Compound; Symmetry; Case; Theory; Remark; Result; lab value
wurtzite AlN doped with Si (6.25% of cation sites), charge-compensated by cation vacancies (2.08% of cation sites); -; (0001)-oriented film at -3% biaxial strain, single Al₄₄Si₃N₄₈ special quasirandom structure; PBEsol; not checked against measurements; "lattice constant a 3.011 Å; lattice constant c 5.059 Å"; -
In-doped rocksalt Al₀.₈₃Sc₀.₁₇N with 2.08% of the cation sites substituted; -; stress-free, Al₃₉Sc₈InN₄₈ SQS supercell, one configuration; r²SCAN; not checked against measurements; lattice constant a 4.148 Å; -
yttrium-doped GaN, hexagonal BN-like polymorph with planarity enforced, 8.33% cation-site doping; -; epitaxially strained to the (0001) plane of the wurtzite phase at -1% biaxial strain, single Ga₄₄Y₄N₄₈ SQS; r2SCAN+rVV10; not checked against measurements; "lattice constant a 3.199 Å; lattice constant c 5.284 Å"; -
Zn/V co-doped zinc-blende AlN (33.3% Zn and 16.7% V, as fractions of cation sites); -; stress-free, Al₂₄Zn₁₆V₈N₄₈ SQS supercell, one configuration; LDA; not checked against measurements; lattice constant a 4.407 Å; -
8-formula-unit SrHfO₃ perovskite supercell with 1 Mg substituted for Hf and 2 La for Sr; -; most stable configuration found, fully relaxed, P1 symmetry, pseudocubic a ≤ b ≤ c; r2SCAN+rVV10; not checked against measurements; "lattice constant a 4.060 Å; lattice constant b 4.064 Å; lattice constant c 4.064 Å; volume per formula unit 67.06 Å³; mean bond angle at the anions that join octahedra 155.5 degrees; largest deviation of a cell angle from 90° 0.5 degrees"; -
rock salt Al0.75Sc0.25N with Gd on 2.08% of the cation sites; -; stress-free, one quasi-random Al35Sc12GdN48 cell; PBEsol; not checked against measurements; lattice constant a 4.198 Å; -
wurtzite-type GaN with scandium substituted on 8.33% of the cation sites; -; (0001)-oriented film at +3% biaxial strain, single Ga₄₄Sc₄N₄₈ special quasirandom structure; LDA; not checked against measurements; "lattice constant a 3.275 Å; lattice constant c 5.054 Å"; -
Pca2₁ ZrO₂ with 6.25% Sc on cation sites, compensated by vacancies on 1.56% of O sites; -; (111)-oriented film at +2% biaxial strain, single Zr₃₀Sc₂O₆₃ special quasirandom structure; PBEsol; not checked against measurements; "lattice constant a 5.288 Å; lattice constant b 5.085 Å; lattice constant c 5.117 Å"; -
wurtzite GaN with Ca on 25% of the cation sites and Si on 25% of the cation sites; -; stress-free, one quasi-random Ga24Ca12Si12N48 cell; LDA; not checked against measurements; "lattice constant a 3.250 Å; lattice constant c 5.133 Å"; -
Pca2₁ Hf₀.₅Zr₀.₅O₂ with 6.25% Sc on cation sites, compensated by vacancies on 1.56% of O sites; -; (111)-oriented film at +1% biaxial strain, single Hf₁₅Zr₁₅Sc₂O₆₃ special quasirandom structure; r2SCAN+rVV10; not checked against measurements; "lattice constant a 5.260 Å; lattice constant b 5.056 Å; lattice constant c 5.097 Å"; -
wurtzite AlN with Zn on 16.7% of the cation sites and Ti on 16.7% of the cation sites; -; (0001) film at +3% biaxial strain, one quasi-random Al32Zn8Ti8N48 cell; LDA; not checked against measurements; "lattice constant a 3.237 Å; lattice constant c 4.829 Å"; -
B-substituted rutile TiO₂ (16-f.u. supercell, 2 B_Ti, 1 oxygen vacancy); -; most stable ordering identified (P1), optimized at zero stress, undistorted rutile axes labeled so that a ≤ b; PBEsol; not checked against measurements; "lattice constant a 4.592 Å; lattice constant b 4.610 Å; lattice constant c 2.918 Å; volume per formula unit 30.89 Å³; largest deviation of a cell angle from 90° 0.1 degrees"; -
wurtzite GaN doped with Si (12.5% of cation sites), charge-compensated by cation vacancies (4.17% of cation sites); -; stress-free, Ga₄₀Si₆N₄₈ SQS supercell, one configuration; HSE06; not checked against measurements; "lattice constant a 3.155 Å; lattice constant c 5.124 Å"; -
SrHfO₃ (perovskite, 8 f.u.) with Al-for-Hf substitution (×1) and interstitial H (×1); -; most stable configuration found, fully relaxed, P1 symmetry, pseudocubic a ≤ b ≤ c; PBEsol; not checked against measurements; "lattice constant a 4.013 Å; lattice constant b 4.039 Å; lattice constant c 4.078 Å; volume per formula unit 66.09 Å³; mean bond angle at the anions that join octahedra 159.8 degrees; largest deviation of a cell angle from 90° 0.1 degrees"; -
sphalerite-structure Al₀.₈₃Sc₀.₁₇N:In (4.17 at.% of cations); -; stress-free, Al₃₈Sc₈In₂N₄₈ SQS supercell, one configuration; r²SCAN; not checked against measurements; lattice constant a 4.479 Å; -
breithauptite (NiSb); P63/mmc; -; RPBE; -; "lattice constant a 4.009 Å; lattice constant c 5.205 Å"; a = 3.92, c = 5.11 Å (NiAs type)